Calculated properties

compound & symmetry & case & functional & remark & result \\
\hline
CsAgZrF6 & P312 & neutral O interstitial, simulation box of 27 atoms & PBEsol & - & total magnetic moment per cell 2 μB; largest local magnetic moment (spin contribution) 0.913 μB \\
Ti2C & - & (100)-oriented film, about 10 Å thick, with zirconium in place of the outermost titanium & r2SCAN & doubtful & work function 3.62 eV \\